Formula, Symmetry, Case, Functional, Remark, Result
La6IrO12, R-3, +3% biaxial strain in the (0001) plane, GGA-PBEsol, -, onset of strong absorption (10 per μm) 1.425 eV; refractive index at 589 nm 2.006; refractive index at 193 nm 2.537; extinction coefficient at 193 nm 1.028
WFe3Ni4, I4/mmm, at 2 GPa, r²SCAN, -, theoretical band gap 0.00 eV
Ti-Ru-Ir compound TiRuIr2, P4/mmm, -, MACE-MPA-0 (machine-learned potential), -, formation energy -0.58 eV per atom
HfNbMnFe, F-43m, -, r²SCAN, -, elastic constant C44 72.29 GPa; Poisson's ratio (Hill average) 0.296; longitudinal speed of sound in a polycrystal 5.579 km/s; transverse speed of sound in a polycrystal 3.003 km/s; elastic Debye temperature 408.1 K
cesium indium hydride Cs2InH5, P4/mmm, "ε_[110] = +2%, uniaxial", mTASK, doubtful: the differences between the cells may be largely numerical noise or rounding, mean electron effective mass 0.59 electron masses
Ta-Nb-Ni compound Ta2Nb2Ni5, Immm, -, r²SCAN, -, volume 13.7 Å³ per atom
AlAs6BGa4, P3m1, -, PET-OMat-S (machine-learned potential), without LO-TO splitting, highest zone-center phonon frequency 607 cm⁻¹
C4H6N2O2Ge, Pmmn, -, r²SCAN+D3(BJ), -, formation energy -0.38 eV per atom
Ni2BiSbAs2, P21, on the lattice of Pt2BiSbAs2, HSE, -, theoretical band gap 0.00 eV
Co3Pd, P63/mmc, spins ferromagnetic, MS2, -, density of states within about 0.2 eV of the Fermi level 0.702 states/eV per atom; spin polarisation near the Fermi level -59.44 %; largest spin moment on one atom 1.969 μB
FeCo5Au2N2, I4/mmm, -, DFT-LDA, -, net magnetic moment 0.92 μB per atom
BC3Ga4V8, R3m, -, PET-MAD-S 1.6 (machine-learned potential), -, volume 11.9 Å³ per atom